First-principles data

compound; space group; theory; result
calcium hafnium sulfide; Cmcm; r2SCAN+rVV10; "electron density-of-states effective mass 0.52 mₑ; minimum directional electron effective mass 0.22 mₑ; m*_e along the heaviest axis 1.09 mₑ; energy separation to the next conduction band at the CBM 0.59 eV; density of states effective mass of holes m_dh 0.52 mₑ; smallest principal effective mass of holes 0.34 mₑ"
RbFeSeS; Immm; r2SCAN+rVV10; "electron density-of-states effective mass 8.26 mₑ; minimum directional electron effective mass 3.17 mₑ; m*_e along the heaviest axis 37.33 mₑ; energy separation to the next conduction band at the CBM 0.13 eV; density of states effective mass of holes m_dh 2.00 mₑ; smallest principal effective mass of holes 0.47 mₑ"
ClPSi; Pmn2_1; r2SCAN+rVV10; "electron density-of-states effective mass 1.03 mₑ; minimum directional electron effective mass 0.13 mₑ; m*_e along the heaviest axis 9.31 mₑ; energy separation to the next conduction band at the CBM 1.58 eV; density of states effective mass of holes m_dh 4.84 mₑ; smallest principal effective mass of holes 1.09 mₑ"
barium iron tantalate; P4/mmm; DFT-r2SCAN; "electron density-of-states effective mass 1.34 mₑ; minimum directional electron effective mass 0.31 mₑ; energy separation to the next conduction band at the CBM 0.51 eV; density of states effective mass of holes m_dh 2.84 mₑ; smallest principal effective mass of holes 0.47 mₑ; separation ΔE between the top valence band and the next lower band at the hole band edge 1.05 eV"
lithium zinc nitride; F-43m; DFT-r2SCAN; "electron density-of-states effective mass 0.147 mₑ; minimum directional electron effective mass 0.156 mₑ; m*_e along the heaviest axis 0.156 mₑ; energy separation to the next conduction band at the CBM 5.00 eV; density of states effective mass of holes m_dh 2.612 mₑ; smallest principal effective mass of holes 0.872 mₑ"
MgSb2O4; P42/mbc; DFT-r2SCAN; "electron density-of-states effective mass 1.88 mₑ; minimum directional electron effective mass 0.42 mₑ; m*_e along the heaviest axis 3.61 mₑ; energy separation to the next conduction band at the CBM 0.42 eV; density of states effective mass of holes m_dh 4.56 mₑ; smallest principal effective mass of holes 1.87 mₑ"
GaO2Tl; R32; DFT-r2SCAN; "electron density-of-states effective mass 3.78 mₑ; minimum directional electron effective mass 0.45 mₑ; m*_e along the heaviest axis 4.10 mₑ; energy separation to the next conduction band at the CBM 1.91 eV; density of states effective mass of holes m_dh 1.92 mₑ; smallest principal effective mass of holes 0.70 mₑ"
Ag2Br6Te; C2/m; r2SCAN+rVV10; "electron density-of-states effective mass 2.73 mₑ; minimum directional electron effective mass 0.53 mₑ; m*_e along the heaviest axis 3.35 mₑ; energy separation to the next conduction band at the CBM 0.58 eV; density of states effective mass of holes m_dh 3.95 mₑ; smallest principal effective mass of holes 1.61 mₑ"